We ran RPBE on rescaled r2SCAN geometries on an interstitial O atom in intermetallic TiAl₃ (I4/mmm) (in equilibrium with H₂O and H₂ at 1 bar each, compound phases excluded) (remark: not checked against measurements) and found that its base-10 logarithm of the solid solubility of oxygen at 100 °C in atoms per matrix atom is -7.7, its base-10 logarithm of the solid solubility of oxygen at 400 °C in atoms per matrix atom is -4.9 and its base-10 logarithm of the solid solubility of oxygen at 800 °C in atoms per matrix atom is -3.5.

We ran PBEsol on rescaled r2SCAN geometries on an interstitial O atom in Ni₂Si (nickel silicide) (Pnma) (O₂ partial pressure of 1 bar, provided no compound precipitates) (remark: not checked against measurements) and found that its base-10 logarithm of the solid solubility of oxygen at 100 °C in atoms per matrix atom is -6.3, its base-10 logarithm of the solid solubility of oxygen at 400 °C in atoms per matrix atom is -5.6 and its base-10 logarithm of the solid solubility of oxygen at 800 °C in atoms per matrix atom is -5.2.

We ran PBEsol on rescaled r2SCAN geometries on the O–vacancy complex in Ta (Im3̄m) (vacancies in thermal equilibrium, H₂O and H₂ partial pressures of 1 bar each, neglecting compound formation) (remark: not checked against measurements) and found that its base-10 logarithm of the solid solubility of oxygen at 100 °C in atoms per matrix atom is -12.4, its base-10 logarithm of the solid solubility of oxygen at 400 °C in atoms per matrix atom is -7.4 and its base-10 logarithm of the solid solubility of oxygen at 800 °C in atoms per matrix atom is -5.0.

We ran RPBE on an interstitial O atom in Ni (Fm3̄m) (ferromagnetic, p(O₂) = 1 bar, assuming no compound formation) (remark: this method missed its lab check on heats of solution) and found that its base-10 logarithm of the solid solubility of oxygen at 100 °C in atoms per matrix atom is -16.5, its base-10 logarithm of the solid solubility of oxygen at 400 °C in atoms per matrix atom is -11.2 and its base-10 logarithm of the solid solubility of oxygen at 800 °C in atoms per matrix atom is -8.7.

When interstitial O in Cu (Fm-3m) (under 1 bar of O2, if no compound forms) is calculated with r2SCAN meta-GGA (remark: this method missed its lab check on heats of solution), the base-10 logarithm of the solid solubility of oxygen at 100 °C in atoms per matrix atom is -5.7, the base-10 logarithm of the solid solubility of oxygen at 400 °C in atoms per matrix atom is -5.2 and the base-10 logarithm of the solid solubility of oxygen at 800 °C in atoms per matrix atom is -4.9.

We ran r2SCAN+rVV10 on rescaled r2SCAN geometries on an interstitial O atom in intermetallic Ni₂Al₃ (P3̄m1) (O₂ partial pressure of 1 bar, provided no compound precipitates) (remark: not checked against measurements; beyond the dilute limit, so only a formal value) and found that its base-10 logarithm of the solid solubility of oxygen at 100 °C in atoms per matrix atom is 32.2, its base-10 logarithm of the solid solubility of oxygen at 400 °C in atoms per matrix atom is 16.0 and its base-10 logarithm of the solid solubility of oxygen at 800 °C in atoms per matrix atom is 8.6.

We ran r2SCAN meta-GGA on an interstitial O atom in Ir (Fm3̄m) (O₂ partial pressure of 1 bar, provided no compound precipitates) (remark: this method missed its lab check on heats of solution) and found that its base-10 logarithm of the solid solubility of oxygen at 100 °C in atoms per matrix atom is -35.5, its base-10 logarithm of the solid solubility of oxygen at 400 °C in atoms per matrix atom is -21.8 and its base-10 logarithm of the solid solubility of oxygen at 800 °C in atoms per matrix atom is -15.4.

We ran RPBE on interstitial O in Co (P63/mmc) (ferromagnetic, under 1 bar each of H2O and H2, if no compound forms) (remark: this method missed its lab check on heats of solution) and found that its base-10 logarithm of the solid solubility of oxygen at 100 °C in atoms per matrix atom is -35.4, its base-10 logarithm of the solid solubility of oxygen at 400 °C in atoms per matrix atom is -20.5 and its base-10 logarithm of the solid solubility of oxygen at 800 °C in atoms per matrix atom is -13.5.

We ran r2SCAN meta-GGA on an interstitial O atom in TaN (tantalum nitride) (P6̄m2) (O₂ partial pressure of 1 bar, provided no compound precipitates) (remark: not checked against measurements) and found that its base-10 logarithm of the solid solubility of oxygen at 100 °C in atoms per matrix atom is -7.6, its base-10 logarithm of the solid solubility of oxygen at 400 °C in atoms per matrix atom is -6.6 and its base-10 logarithm of the solid solubility of oxygen at 800 °C in atoms per matrix atom is -6.1.

When an interstitial O atom in intermetallic NiAl (Pm3̄m) (in equilibrium with H₂O and H₂ at 1 bar each, compound phases excluded) is calculated with r2SCAN meta-GGA (remark: not checked against measurements), the base-10 logarithm of the solid solubility of oxygen at 100 °C in atoms per matrix atom is -24.6, the base-10 logarithm of the solid solubility of oxygen at 400 °C in atoms per matrix atom is -13.9 and the base-10 logarithm of the solid solubility of oxygen at 800 °C in atoms per matrix atom is -8.7.